Calculated properties

crystal, system, functional, remark, diffusion barrier [eV]
excess boron atom in a-Ti37Al27C36, "in one cell, at the highest saddle of the easiest endless path, with nearby atoms Al 2.06, Al 2.10, Ti 2.20, Al 2.31 Å away, without zero-point energy", PBEsol on rescaled r2SCAN geometries, "not checked against measurements; a most stable site has a host atom moved to another place, and a lower one may have been missed; for H in metallic glasses such barriers are mostly above the measured ones; a learned potential made the glass", 2.53